formula, space group, case, method, surface energy [J/m²]
Nb4ZnGaC2, P-6m2, (0001) surface, r²SCAN, 1.8
ZrIrAs, Pnma, (112) surface, r²SCAN, 1.4
Mg3Al2, P4132, (520) surface, r²SCAN, 0.8
orthorhombic antiperovskite Sr3SiO, -, (100) surface, r²SCAN+rVV10, 0.8
Mg3SbN, Pm-3m, (310) surface, r²SCAN, 1.1
TcRu3, P63/mmc, (20-21) surface, r²SCAN, 3.2
Re4As6Se3, R3m, (11-23) surface, r²SCAN+rVV10, 1.3
Y3In5, Cmcm, (112) surface, r²SCAN, 1.0
Ta3C2, R-3m, (0001) surface, r²SCAN, 2.8
Ag2BeSiSe4, I-4, (103) surface, r²SCAN+rVV10, 0.6
Hf3Ni5, Cmcm, "(100) surface, no spin", r²SCAN, 2.2
G-phase Mg6Ni16Si7, -, "(331) surface, no spin", r²SCAN, 2.0